Simulation summary

At the MACE-MPA-0 (machine-learned potential) level, Mg2SnSiN4 (space group I-4, No. 82) shows a lowest ω_opt(Γ) (< 0 if imaginary) of 201.8 cm^-1.
According to PBE, GaAl2As2Sb (space group Cm) has a lowest ω_opt(Γ) (< 0 if imaginary) of 69.63 cm^-1.
At the PET-OMAD-S+D3(BJ) (machine-learned potential) level, YScInN3 (space group P3m1, No. 156) shows a lowest ω_opt(Γ) (< 0 if imaginary) of 112.0 cm^-1.
At the PBE level, MnCoPd2 (space group Pmmm, No. 47) shows a lowest ω_opt(Γ) (< 0 if imaginary) of 95.61 cm^-1.